Compound & Space group & Method & Result \\
\hline
Y4PdTe & Pnma & DFT (r2SCAN) & calculated band-gap energy 0.0 eV \\
tetragonal AlPTe4 & No. 112 & r2SCAN+rVV10 shifted to the HSE06 gap & long-wavelength index of refraction 3.11; ε_inf 9.65; optical constant n at 589 nm 4.28; double refraction at long wavelengths 0.051; double refraction for 589 nm light 0.244; direct absorption onset at α = 1 μm⁻¹ 1.83 eV \\